Simulation summary

HfKCsO₃ (space group I4mm, #107) was studied in r²SCAN (remark: without LO-TO splitting), where its maximum zone-center phonon frequency (no LO-TO splitting) equals 709 cm-1.
La₈CaBa₃Se₁₆ (space group P4̄, #81) was studied in r²SCAN+rVV10 (remark: without LO-TO splitting), where its maximum zone-center phonon frequency (no LO-TO splitting) equals 178 cm-1.
MoO₃·H₂O (space group Cmc2₁, #36) was studied in r²SCAN+rVV10 (remark: without LO-TO splitting), where its maximum zone-center phonon frequency (no LO-TO splitting) equals 3484 cm-1.
Within r²SCAN, InCaBr₃ (space group Cmcm, #63) (remark: without LO-TO splitting) is found to have a maximum zone-center phonon frequency (no LO-TO splitting) of 209 cm-1.